Computed values

AlN (P6₃mc, No. 186), N_i at the ⟨c⟩ screw threading dislocation core, b = [0001], u = [0001], lowest-energy core of those found, linear defect density 1/(10.0 Å)
functional: DFT (r2SCAN)
lowest-energy site to core center distance (q = -1): 1.0 angstrom
excess Voronoi volume of its most stable site in the clean dislocation core, for charge state -1: 11.5 %

W (Im3̄m, No. 229), B interstitial at the 1/2⟨111⟩ edge dislocation, Burgers vector b = 1/2⟨111⟩, ξ = ⟨112⟩, glide on (110), linear defect density of 1 per 7.7 Å
functional: DFT (PBEsol)
distance from the dislocation core center to the most stable site: 1.2 angstrom

Ir (Fm3̄m, No. 225), hafnium replacing iridium at the 60-degree (1/2)⟨110⟩ dislocation, Burgers vector b = 1/2⟨110⟩, ξ = ⟨110⟩, glide on (111), linear defect density of 1 per 8.1 Å
functional: DFT (PBEsol)
distance from the dislocation core center to the most stable site: 3.6 angstrom